[r2SCAN+rVV10] La4Ti3O12 [R-3]: density = 6.39 g/cm³, energy above competing phases = -10 meV/atom, cohesive energy = 7.19 eV/atom
[r2SCAN] CaTm2Te4 (110) [P2/m]: surface energy = 0.48 J/m2